GaAl3P2Bi2 (R3m), +1.5% biaxial strain in the (0001) plane, other dimensions held by r²SCAN → mean distance to the nearest neighbour 2.507 Å, shortest distance from Ga to its first shell of neighbours 2.535 Å, longest distance from Ga to its first shell of neighbours 2.749 Å
α-GeSe (Pnma), -1.5% biaxial strain in the (001) plane, other dimensions held by r²SCAN+rVV10 → mean distance to the nearest neighbour 2.544 Å, shortest distance from Se to its first shell of neighbours 2.544 Å, longest distance from Se to its first shell of neighbours 2.560 Å